We ran r²SCAN+rVV10 on Br₅ClEu₃ (Imm2, orthorhombic) and found that its highest magnetic moment on any atom is 6.92 μB, its net magnetization is 0.86 T and its energy of the lowest non-ferromagnetic order relative to the ferromagnetic state is 2 meV per magnetic atom.
When BaNi₂O₆ (P3̄1m, trigonal) is calculated with r²SCAN+U, the highest magnetic moment on any atom is 0.29 μB, the net magnetization is 0.20 T, the magnitude of the spin polarisation P at the Fermi energy is 100 % and the energy of the lowest non-ferromagnetic order relative to the ferromagnetic state is 4 meV per magnetic atom.